Computed values

[r2SCAN] Y2MnSe4 (I41/amd), S_Se, substituted fraction x = 1/16: total spin moment ms of the cell = 20 μB, maximum site-projected spin moment = 4.495 μB
[HSE06] BeCd4SeS4 (P1): calculated energy gap = 2.41 eV
[PBEsol+DMFT] Ca3CrN3 (Cmcm), neutral V_Cr, 28-atom host supercell: highest long-lived on-site d-electron moment in the paramagnetic (PM) phase = 0.041 μB, largest unscreened (instantaneous) d-shell local moment = 1.675 μB
[PBEsol] L12 CrPt3 (Pm-3m), (1 1 1) surface, 8.9-Å-thick slab: specific surface energy = 2.11 J m⁻²
[EAM (force field)] Co8Au (I4/mmm), (0 0 1) surface, 7.1-Å-thick slab: specific surface energy = 1.92 J m⁻²
[PBEsol] Ti2W10Al3Cu (Fmm2): volume = 15.1 A^3/atom
[r2SCAN] MgPd2As (Cmcm): unit-cell edge length a = 3.399 Å, lattice parameter b = 10.69 Å, lattice parameter c = 7.210 Å, ρ_calc = 7.911 g/cc, average nearest-neighbor distance = 2.591 Å, shortest interatomic contact = 2.520 Å
[HSE06] Cd2HgTe3 (Pmn21), (0 1 0) surface, 13.8-Å-thick slab: EA = 3.92 eV